Computed values

N diffusion along the Σ7 (321)[-111] symmetric tilt grain boundary in bcc Mo by r2SCAN meta-GGA (remark: this method missed its lab check) -> segregation energy relative to the most stable site in bulk Mo (negative = favourable) -1.73 eV